{"compound": "methylated a-SiO2 (SiOCH model) with 2.8 Si-CH3 and 1.4 OH per nm²", "system": "reaction O-[C4H12NSi]* + HfCl4 → O-HfCl3* + [C4H12NSi]Cl at a full inhibitor layer of bis(dimethylamino)dimethylsilane (bound by SiMe2(NMe2)2 + H* → SiC4H12N* + C2H7N; 0.7 per nm²), 1.45 nm² cell, gas at 10 Pa", "method": "transition-state theory on rev-vdW-DF2//r2SCAN+rVV10", "remark": "not checked against measurements; one patch of a glass that a learned potential made; the slab may have a lower form; with estimated vibrations", "log10 of the first-order rate constant for reaction of the adsorbed species, in s⁻¹, at 250 °C": -4.3}